Within r2SCAN meta-GGA, C₂CdN₄Sr (R3̄m) ((1,1) superlattice) is found to have a mean electron mass of 0.67 electron masses.
Within DFT (PBEsol), CNRuTi₃ (Amm2) is found to have a volume of 12 Å³ per atom.
Within DFT (PBEsol), BeCl₄Li₂ (I4̄2m) (remark: without LO-TO splitting) is found to have a top optical phonon of 554 cm⁻¹.
ordered K₀.₅Li₀.₅GaS₂ (I4̄) was studied in DFT (PBEsol), where its hole mass (harmonic mean over directions) equals 1.010 m_e, its shear modulus (Hill average) equals 13.94 GPa, its Young's modulus (Hill average) equals 36.63 GPa, its elastic constant C11 equals 72.82 GPa and its elastic constant C12 equals 27.47 GPa.
Within DFT (PBEsol), CuSi₂Zr (P4/nmm) (same cell size and shape as ZrCuGe₂) is found to have a density of states within about 0.2 eV of the Fermi level of 0.432 states/eV per atom.
Within r2SCAN meta-GGA, LaO₃Y (R3̄) (remark: without LO-TO splitting) is found to have a top optical phonon of 555 cm⁻¹.
Al₃InN₃P (P3m1) was studied in r2SCAN meta-GGA (remark: without LO-TO splitting), where its top optical phonon equals 738 cm⁻¹.
Cd₃MnO₄ (Pmmm) was studied in r2SCAN meta-GGA, where its volume equals 13 Å³ per atom.
AsRhS (P2₁3) was studied in DFT (PBEsol), where its lowest optical phonon at the zone centre (negative if imaginary) equals 142.4 cm⁻¹, its mean lattice thermal conductivity at 300 K equals 34.11 W/(m K) and its mean lattice thermal conductivity at 300 K with a single isotope of each element equals 34.19 W/(m K).
Ni₃P₄PdRu₄ (P4̄3m) was studied in SevenNet-0 (machine-learned potential), where its transverse speed of sound in a polycrystal equals 2.243 km/s and its elastic Debye temperature equals 316.4 K.
Within r2SCAN meta-GGA, ordered Sr₀.₇₅Ba₀.₂₅S (Pm3̄m) is found to have a hole mass (harmonic mean over directions) of 0.594 m_e.
TiNbAu (P4/nmm) was studied in HSE06 hybrid DFT, where its lowest optical phonon at the zone centre (negative if imaginary) equals 87.91 cm⁻¹.
C₃Ca₃Se (Cmmm) (ε_[010] = +1.5%, uniaxial) was studied in r2SCAN meta-GGA, where its lowest optical phonon at the zone centre (negative if imaginary) equals 61.02 cm⁻¹.
Ag₃Pt (P4/mmm) was studied in HISS, where its density of states within about 0.2 eV of the Fermi level equals 0.270 states/eV per atom and its mean Fermi velocity equals 11.57 10⁵ m/s.
Within DFT (PBEsol), Mo₃Nb₂Ru₄ (P3̄m1) is found to have an elastic constant C33 of 362.5 GPa, an elastic constant C44 of 79.52 GPa, a Poisson's ratio (Hill average) of 0.358, a longitudinal speed of sound in a polycrystal of 5.785 km/s, a transverse speed of sound in a polycrystal of 2.721 km/s and an elastic Debye temperature of 368.7 K.
Ca₂Se₃Sr (P3̄m1) was studied in DFT (PBEsol), where its calculated band gap equals 1.9 eV.